Simulation summary

## ZnCr2O2Se2 (No. 8), FM state
PBEsol results
formation enthalpy: -1.00 eV/atom

## ordered Sc0.75Ga0.25N (No. 123), in the Sc3InN4 lattice
SevenNet-0 (machine-learned potential) results
bulk modulus: 162 GPa